DFT results

compound, case, theory, lowest optical phonon frequency ω_opt(Γ) [cm⁻¹]
solid Sr(C5Me5)2(thf)2, "molecular solid, space group: C2/c, formula units per primitive cell: 4", rev-vdW-DF2, 18